Computed values

1. LaCu2Ag3 (P6/mmm): DFT-PBEsol elastic constant C33 144.5 GPa, elastic constant C44 32.61 GPa, Drude plasma energy (mean over directions) 4.822 eV, Drude plasma energy (in the basal plane) 3.677 eV, Drude plasma energy (along c) 6.536 eV, resistivity times mean free path, ρλ (mean over directions) 11.83 10⁻¹⁶ Ω m²
2. ScAu5 (F-43m): HSEsol volume 18.2 Å³ per atom